Simulation summary

H-covered InP(001)-2×2, neutral C atom on P's site, one H per dimer, 1.39 nm² cell; HSE06-D3(BJ)//r²SCAN+rVV10 (remark: r2SCAN+rVV10 missed its lab check; a carrier lies partly on the slab's underside; its electronic state is in doubt); segregation energy from the ninth atomic layer to the fifth atomic layer (negative if favourable): -0.10 eV
clean GaAs(001)-c(4×4)β surface, neutral Be atom on Ga's site, 1.28 nm² supercell; HSE06-D3(BJ)//r²SCAN+rVV10 (remark: r2SCAN+rVV10 missed its lab check; its electronic state is in doubt); segregation energy from the ninth atomic layer to the fifth atomic layer (negative if favourable): -0.02 eV; segregation energy from the ninth atomic layer to the seventh atomic layer (negative if favourable): 0.01 eV